hydroxylated monoclinic HfO₂(1̄11) slab carrying 2.3 terminal OH groups, 2.3 bridging OH groups and 2.3 H₂O molecules per square nanometer of surface, Hf atom (bonded to 4 N, and to O of the surface) of intact adsorbed Hf(NEtMe)4, coverage 0.76 per nm² by r2SCAN ΔSCF on r2SCAN+rVV10 geometries (remark: its lab check passed, but had no case like this; its calibration, in a metal, may not carry over; at best metastable, as a reacted form is lower; a bond of the surface opens; less sure for a transition metal in a compound) -> core-level Hf 4f7/2 binding energy (from the vacuum level of the adsorbate-free surface, calibrated to one measured line) 20.17 eV